At the r²SCAN+SOC level, a N1 Sn1 Y2(101̄0) slab in #194 (15.1 Å film) shows a density of states N(E) averaged over approximately E_F ± 0.2 eV of 0.441 states/eV per atom.
According to HSE06, a lead-on-bismuth substitution (Pb_Bi) in As2 Bi1 Sc4 in #11 (1 in 4) has a density of states N(E) averaged over approximately E_F ± 0.4 eV of 0.431 states/eV per atom.
At the HSE06 level, a neutral cobalt-on-titanium antisite defect (Co_Ti) (next to 10 Al and 2 Co) in Al8 Co1 Ti3 in #10 (24-atom cell) shows a density of states N(E) averaged over approximately E_F ± 0.4 eV of 0.345 states/eV per atom.
According to EAM (force field), Ag7 Cu3 in #38 has a lowest ω_opt(Γ) (< 0 if imaginary) of 72.00 cm-1.